Relaxed structures from a DFT study of an extra N atom in amorphous Ru50Ta50

They can include metastable forms, forms that only their symmetry keeps from distorting, and reference structures, such as a clean host or a free molecule. Many lattices were held, and may come from another functional. Learned potentials proposed many of the starting structures, and made any amorphous part.

A cell of the glass with one added N atom (1 N, 50 Ru and 50 Ta atoms), relaxed in r2SCAN:
101
Lattice="11.4335 -0.0151 0.0539 -0.0152 12.0234 -0.1531 0.0526 -0.1505 11.7445" pbc="T T T"
Ta 8.025 1.338 0.239
Ta 3.482 10.905 0.396
Ru 5.77 0.298 0.491
Ru 8.186 10.696 0.516
Ru 3.519 2.011 0.595
Ru 11.338 6.21 0.586
Ru 1.835 8.398 0.608
Ru 4.116 4.925 1.035
Ta 10.052 8.686 0.954
Ru 0.706 10.639 0.992
Ru 7.202 8.184 1.116
Ta 4.316 8.008 1.182
Ta 8.706 5.839 1.542
Ta 10.208 0.013 1.554
Ru 0.619 2.059 1.629
Ta 5.759 2.737 1.737
Ru 9.006 2.948 2
Ru 6.134 5.985 2.016
Ta 2.059 6.245 2.124
Ta 11.334 4.335 2.356
Ta 5.86 10.538 2.369
N 8.908 7.649 2.562
Ru 3.179 9.974 2.679
Ta 2.842 3.262 2.794
Ru 4.267 0.645 2.942
Ta 1.628 0.182 3.018
Ru 7.951 0.25 2.978
Ru 0.68 8.875 3.044
Ta 8.764 9.705 3.072
Ta 7.145 4.329 3.543
Ru 5.45 8.264 3.498
Ta 10.747 6.978 3.57
Ru 10.775 11.118 3.793
Ta 10.361 1.699 3.913
Ta 4.478 5.663 3.925
Ru 2.986 7.728 4.138
Ru 1.351 5.43 4.345
Ta 7.744 7.167 4.309
Ru 9.94 4.401 4.386
Ru 1.003 2.777 4.595
Ru 5.2 2.954 4.611
Ta 6.056 0.546 4.828
Ru 8.061 2.248 4.792
Ru 7.103 10.034 4.801
Ta 1.823 10.115 5.088
Ru 4.369 10.641 5.138
Ta 3.082 1.139 5.222
Ta 8.771 11.935 5.541
Ta 10.26 9.255 5.64
Ru 3.047 3.96 5.712
Ru 0.866 7.727 5.898
Ru 9.618 6.593 6.012
Ta 8.02 4.597 6.142
Ta 5.426 8.216 6.103
Ta 0.27 0.257 6.183
Ru 5.587 5.41 6.222
Ru 10.12 2.558 6.523
Ta 3.034 6.363 6.485
Ta 0.321 4.781 6.694
Ru 7.972 8.687 6.869
Ru 1.78 2.118 7.158
Ru 4.828 0.941 7.263
Ta 7.216 2.075 7.291
Ru 3.315 8.956 7.333
Ta 6.565 11.072 7.443
Ta 2.833 11.506 7.608
Ta 4.568 3.488 7.656
Ta 0.661 9.7 7.788
Ta 7.287 6.67 8.03
Ru 9.665 10.324 8.084
Ta 10.306 7.38 8.159
Ta 9.497 0.779 8.424
Ru 2.309 4.499 8.571
Ta 9.343 4.525 8.558
Ru 1.688 7.215 8.563
Ru 4.539 6.335 8.717
Ru 0.531 0.206 8.822
Ru 5.956 8.885 8.807
Ru 6.64 4.315 8.981
Ta 0.271 2.816 9.075
Ru 3.054 1.906 9.461
Ru 4.556 11.238 9.621
Ru 11.433 5.342 9.729
Ru 8.315 2.445 9.804
Ru 7.419 11.514 9.757
Ta 5.739 1.603 9.992
Ta 3.707 8.483 10.021
Ta 8.373 8.728 9.991
Ru 1.747 10.186 10.154
Ta 0.183 8.057 10.438
Ta 4.402 4.043 10.455
Ta 10.354 10.833 10.543
Ru 8.988 6.415 10.681
Ta 2.55 6.143 10.876
Ta 6.116 6.559 10.899
Ta 1.654 0.654 11.155
Ru 10.659 1.478 11.207
Ta 6.003 9.601 11.272
Ta 9.915 3.861 11.435
Ta 1.612 3.705 11.601
Ru 7.057 4.071 11.687

A cell of the glass with one added N atom (1 N, 50 Ru and 50 Ta atoms), relaxed in r2SCAN:
101
Lattice="11.7462 -0.0309 0.1008 -0.0328 11.5284 0.1656 0.1004 0.1648 11.9206" pbc="T T T"
Ta 6.29 8.63 0.232
Ru 2.786 10.815 0.235
Ta 9.72 0.118 0.275
N 4.522 9.636 0.297
Ta 3.634 4.215 0.401
Ru 8.504 7.441 0.382
Ta 6.221 5.786 0.522
Ru 10.514 9.176 0.477
Ta 10.811 6.405 0.678
Ru 1.633 2.79 0.966
Ru 8.639 2.978 0.959
Ru 4.322 1.496 1.141
Ru 11.175 3.994 1.092
Ta 3.374 7.831 1.255
Ta 7.045 0.896 1.472
Ru 8.037 10.045 1.796
Ru 5.988 3.547 1.95
Ru 0.728 7.736 2.022
Ru 11.334 1.115 2.093
Ta 4.877 10.546 2.187
Ta 8.198 5.141 2.345
Ta 0.043 10.18 2.378
Ta 1.552 5.311 2.512
Ta 2.374 0.797 2.573
Ru 6.656 7.652 2.563
Ta 9.477 8.042 2.835
Ru 2.561 9.71 2.872
Ru 3.386 3.435 2.958
Ta 4.714 5.699 3.092
Ta 9.992 3.077 3.239
Ta 9.382 0.022 3.376
Ru 10.615 5.694 3.367
Ta 5.094 1.627 3.713
Ru 7.752 2.199 3.791
Ru 0.608 3.041 3.776
Ru 2.767 7.211 3.868
Ru 6.593 11.213 4.163
Ta 0.15 7.68 4.529
Ta 4.971 8.521 4.453
Ta 0.6 0.278 4.679
Ru 5.841 4.013 4.701
Ta 7.2 6.356 4.748
Ta 7.919 9.18 4.819
Ru 3.879 10.958 4.958
Ru 2.792 1.964 5.067
Ru 2.219 4.75 5.069
Ru 10.585 9.81 5.129
Ru 1.852 9.368 5.338
Ru 8.7 4.403 5.365
Ta 11.352 4.902 5.745
Ru 9.452 7.212 5.695
Ru 4.608 6.38 5.777
Ta 10.019 2.183 5.954
Ru 8.674 11.569 6.162
Ta 7.149 2.271 6.348
Ru 4.886 1.375 6.409
Ta 0.978 2.532 6.638
Ta 2.127 6.796 6.567
Ta 6.106 10.575 6.596
Ta 4.016 4.016 6.702
Ta 6.64 7.8 7.01
Ru 2.146 11.435 7.08
Ru 6.513 4.853 7.193
Ru 11.165 11.527 7.265
Ta 3.532 9.139 7.414
Ta 0.333 9.157 7.364
Ta 9.069 9.348 7.722
Ru 11.387 6.661 7.764
Ta 8.823 5.941 7.871
Ru 1.596 4.722 8.036
Ru 3.056 2.158 8.119
Ru 7.218 0.383 8.392
Ta 10.696 3.778 8.398
Ta 4.516 6.491 8.478
Ru 8.258 3.217 8.743
Ru 4.372 11.354 8.682
Ta 9.681 0.897 8.839
Ta 5.614 2.441 8.824
Ru 6.235 9.392 8.989
Ru 0.658 1.357 9.07
Ta 1.762 7.356 9.48
Ta 1.873 10.618 9.479
Ru 3.858 4.236 9.672
Ru 6.513 5.109 9.844
Ta 7.452 7.415 9.884
Ru 10.986 10.366 9.921
Ta 10.364 7.851 9.964
Ru 11.426 5.509 10.215
Ta 4.065 8.995 10.339
Ta 1.297 3.553 10.413
Ta 8.341 10.186 10.568
Ta 3.417 1.661 10.706
Ru 7.884 1.442 10.85
Ru 10.413 2.679 10.79
Ta 8.924 4.922 10.963
Ru 4.338 6.652 11.039
Ta 5.637 11.498 11.082
Ta 6.12 3.093 11.409
Ru 1.243 8.781 11.397
Ta 0.781 0.559 11.592
Ru 1.789 5.974 11.9

A cell of the glass with one added N atom (1 N, 50 Ru and 50 Ta atoms), relaxed in r2SCAN:
101
Lattice="11.7586 0.2087 -0.0592 0.2053 11.7459 -0.09 -0.057 -0.0901 11.7183" pbc="T T T"
Ta 1.801 10.858 -0.078
Ta 8.958 11.363 -0.053
Ta 2.936 8.223 0.036
Ru 1.775 1.882 0.089
Ta 2.626 4.886 0.224
Ru 4.217 0.461 0.503
Ru 10.689 3.728 0.666
Ru 11.193 0.722 0.866
Ta 6.357 2.072 0.964
Ta 7.228 6.836 1.069
Ta 11.08 9.64 1.218
Ru 10.083 6.603 1.303
Ru 4.119 9.973 1.523
Ta 5.126 4.867 1.571
Ru 6.82 11.168 1.693
Ta 0.814 6.418 1.764
Ta 8.201 4.411 1.885
Ta 3.548 2.52 2.034
Ta 8.539 8.996 2.093
Ru 2.133 0.204 2.262
Ta 0.592 2.622 2.343
N 5.558 6.842 2.339
Ta 9.503 2.015 2.376
Ru 1.576 9.063 2.399
Ta 3.54 7.191 2.659
Ru 9.454 11.228 2.684
Ru 2.3 4.565 2.876
Ta 5.832 8.889 3.059
Ru 7.242 1.553 3.345
Ta 0.236 11.367 3.327
Ru 5.609 3.384 3.518
Ta 10.733 4.946 3.528
Ru 11.169 7.961 3.509
Ta 4.859 0.397 3.661
Ru 8.774 6.658 3.692
Ta 6.255 6.001 4.091
Ta 3.155 10.103 4.195
Ru 7.476 10.827 4.321
Ta 2.01 1.595 4.444
Ru 8.497 3.811 4.501
Ru 10.98 2.045 4.617
Ta 1.508 6.556 4.625
Ru 3.863 5.336 4.805
Ta 9.251 8.857 5.018
Ru 10.322 11.163 5.265
Ru 3.867 2.724 5.373
Ru 1.069 4.037 5.368
Ru 6.837 8.166 5.451
Ta 0.722 9.189 5.469
Ru 5.261 10.291 5.535
Ta 8.498 1.315 5.571
Ta 4.094 7.811 5.727
Ru 1.042 11.693 5.918
Ta 8.281 5.763 6.133
Ta 10.902 6.81 6.193
Ru 6.015 1.126 6.41
Ta 10.463 3.81 6.428
Ta 5.913 3.79 6.464
Ta 3.386 0.4 6.585
Ru 7.995 10.559 6.881
Ta 2.943 5.104 7.126
Ru 5.667 6.222 7.094
Ru 1.627 7.485 7.164
Ru 10.669 1.292 7.309
Ta 1.234 2.359 7.503
Ru 8.252 2.892 7.525
Ru 3.345 9.858 7.523
Ta 10.634 10.013 7.65
Ta 8.543 8.057 7.703
Ru 5.996 8.864 7.894
Ru 0.473 5.07 7.979
Ru 4.019 2.503 8.1
Ta 5.745 11.281 8.299
Ru 1.15 11.35 8.402
Ta 9.709 5.718 8.632
Ta 8.631 0.497 8.731
Ru 7.304 4.774 8.825
Ta 3.984 7.601 8.766
Ru 11.287 7.649 8.917
Ta 6.247 2.276 9.316
Ru 10.486 3.352 9.278
Ta 1.524 9.075 9.29
Ta 4.647 4.791 9.442
Ru 8.063 9.816 9.592
Ta 2.981 0.659 9.713
Ru 1.885 3.411 9.659
Ru 2.118 6.277 9.71
Ta 6.843 7.023 9.739
Ta 11.549 1.289 10.104
Ru 4.222 9.869 10.218
Ru 11.011 10.344 10.266
Ru 6.347 0.209 10.705
Ta 11.692 5.383 10.728
Ta 9.361 8.094 10.94
Ta 8.722 2.507 10.991
Ru 8.921 5.264 10.998
Ru 4.128 2.891 11.076
Ru 4.771 6.674 11.153
Ru 6.544 4.281 11.304
Ru 0.392 7.741 11.421
Ta 6.415 9.278 11.595

A cell of the glass after its guest was taken out (50 Ru and 50 Ta atoms), relaxed in r2SCAN:
100
Lattice="11.7586 0.2087 -0.0592 0.2053 11.7459 -0.09 -0.057 -0.0901 11.7183" pbc="T T T"
Ta 1.795 10.818 -0.061
Ta 3.088 8.218 -0.01
Ta 8.916 11.316 -0.048
Ru 1.751 1.868 0.093
Ta 2.594 4.731 0.231
Ru 4.212 0.49 0.517
Ru 10.7 3.726 0.648
Ru 11.21 0.671 0.889
Ta 6.354 2.039 0.955
Ta 7.074 6.803 1.092
Ta 11.069 9.604 1.213
Ru 10.118 6.643 1.306
Ru 4.121 9.988 1.527
Ta 5.179 4.717 1.683
Ta 0.901 6.457 1.718
Ru 6.787 11.136 1.693
Ta 8.2 4.471 1.875
Ta 3.551 2.505 2.068
Ta 8.457 8.946 2.098
Ru 2.131 0.206 2.272
Ta 0.618 2.627 2.332
Ta 9.581 2.038 2.417
Ru 1.615 9.059 2.381
Ta 3.744 7.143 2.592
Ru 9.465 11.152 2.681
Ru 2.313 4.593 2.929
Ta 5.791 9.069 3.178
Ru 7.339 1.489 3.284
Ta 0.238 11.316 3.337
Ta 10.769 4.981 3.524
Ru 11.191 8.001 3.499
Ru 5.772 3.359 3.613
Ta 4.856 0.483 3.716
Ru 8.81 6.684 3.678
Ta 6.287 6.161 4
Ta 3.125 10.096 4.196
Ru 7.48 10.841 4.333
Ta 1.97 1.607 4.456
Ru 8.534 3.802 4.464
Ta 1.552 6.628 4.548
Ru 10.988 2.043 4.639
Ru 4.061 5.389 4.674
Ta 9.272 8.876 5.028
Ru 3.84 2.795 5.349
Ru 10.322 11.17 5.285
Ru 1.038 4.082 5.365
Ru 6.848 8.218 5.47
Ta 0.747 9.178 5.542
Ta 8.516 1.338 5.573
Ru 5.237 10.333 5.558
Ta 4.126 7.822 5.719
Ru 1.029 11.687 5.947
Ta 8.285 5.769 6.098
Ta 10.92 6.825 6.195
Ru 6.014 1.163 6.361
Ta 5.931 3.83 6.433
Ta 10.455 3.832 6.427
Ta 3.373 0.435 6.568
Ru 7.975 10.561 6.891
Ta 2.905 5.085 7.013
Ru 5.706 6.257 7.104
Ru 1.671 7.433 7.161
Ru 10.65 1.298 7.335
Ta 1.205 2.357 7.494
Ru 8.235 2.885 7.521
Ru 3.297 9.87 7.476
Ta 8.487 8.028 7.724
Ta 10.589 10.005 7.676
Ru 5.957 8.897 7.933
Ru 0.461 5.08 7.997
Ru 4.023 2.53 8.06
Ta 5.729 11.322 8.28
Ru 1.133 11.346 8.421
Ta 9.706 5.724 8.628
Ta 8.609 0.479 8.749
Ru 7.312 4.795 8.804
Ta 3.987 7.597 8.778
Ru 11.256 7.668 8.909
Ta 6.249 2.269 9.314
Ru 10.489 3.363 9.296
Ta 4.62 4.764 9.333
Ta 1.513 9.053 9.267
Ru 1.864 3.406 9.64
Ru 8.038 9.794 9.61
Ta 2.934 0.723 9.708
Ru 2.132 6.277 9.707
Ta 6.748 6.952 9.791
Ta 11.495 1.252 10.117
Ru 4.146 10.018 10.171
Ru 10.976 10.32 10.279
Ru 6.318 0.181 10.703
Ta 11.668 5.439 10.737
Ta 9.314 8.049 10.938
Ta 8.74 2.478 10.999
Ru 8.894 5.286 11.013
Ru 4.112 2.892 11.065
Ru 6.59 4.16 11.281
Ru 4.67 6.371 11.311
Ru 0.476 7.79 11.4
Ta 6.272 9.219 11.598
